Calculations on O₉PbSr₃Zr₂ [P3̄m1, no. 164] with HSE06 yield a calculated density of 6.117 g/cm^3, a ⟨dNN⟩ of 2.241 Å, a unit-cell parameter a of 5.885 Å, a cell length c of 7.210 Å and an average distance between Sr and its 12 nearest neighbours of 2.943 Å.
With r2SCAN+rVV10, we obtain for C₂Cr₃Mo₂ [C2/m, no. 12] a ΔEf of 0.0 eV per atom.
With r²SCAN, we obtain for Cl substituting for Se (site 2 of 3) in Cd7Se6Te [I-4m2] (1 in 12) a unit-cell parameter a of 4.411 Å, a cell length c of 43.38 Å, a mean distance between the dopant and its 4 nearest neighbours of 2.799 Å and a change in average atomic volume of 1.490 %.
Calculations on a (100) slab of Ge₃NbSiTi [C2, no. 5] (4.3 Å film) with r2SCAN+SOC yield a WF of 4.5 eV.